[LDA] PbSn2Se2Te in Cmc21 (remark: doubtful: it includes the strain energy of another functional's geometry): heat of formation = -0.41 eV/atom
[mBEEF] monoclinic Pd2BaS4 in P21/m (remark: doubtful: it includes the strain energy of another functional's geometry): heat of formation = -1.00 eV/atom
[PBEsol] anti-Ruddlesden–Popper Ca4As2O in I4/mmm: heat of formation = -1.76 eV/atom
[PBEsol] tetragonal Pb2CaS3 in I4/mmm: heat of formation = -1.11 eV/atom
[r2SCAN] orthorhombic HgAg2Yb3Ge3 in Imm2: heat of formation = -0.58 eV/atom
[r2SCAN+SOC] tetragonal Pb2PtLaSi in I4mm: heat of formation = -0.51 eV/atom
[LAK] monoclinic IrMo2WO8 in P2/m (remark: doubtful: it includes the strain energy of another functional's geometry): heat of formation = -1.82 eV/atom
[LDA] In2SiO in I-42d (remark: doubtful: it includes the strain energy of another functional's geometry): heat of formation = -0.48 eV/atom